Crystal	Symmetry	Theory	Compression modulus [GPa]
intermetallic HgIn	R-3m	r2SCAN+rVV10	42